Computed values

According to r2SCAN+rVV10, W(NtBu)2(NMe2)2 adsorbed on bare wurtzite ZnO(10-10) (coverage 0.54 per nm², intact) has a shortest W(adsorbate)-O(surface) bond length of 2.11 Å, a shortest N(adsorbate)-Zn(surface) bond length of 1.99 Å, a largest change in d(W–N) from the free to the adsorbed molecule of 0.235 Å and a largest change in d(C–N) from the free to the adsorbed molecule of 0.030 Å.